Simulation summary

Within BEEF-vdW, 312 MAX phase Ti3GeC2 (remark: the same as without the splitting, since it is a metal in BEEF-vdW) is found to have a highest Γ-point phonon frequency including LO-TO splitting of 655 cm^-1.